Computed values

amorphous InGaZnO4 of low density (5.24 g/cm³), O atom (bonded to 1 In, 1 Ga and 1 Zn; 3.07 Å from the defect) at an O vacancy holding two H (charge 0; as two H on metals; the missing O was bonded to 2 In and 2 Zn; nearest metals In at 1.9 Å, In at 2.2 Å, Zn at 2.3 Å, Zn at 2.3 Å and Ga at 3.4 Å) by HSE06 on r2SCAN geometries (remark: such values missed their lab check; a learned potential made the glass) -> ¹⁷O quadrupolar coupling constant C_Q -4.84 MHz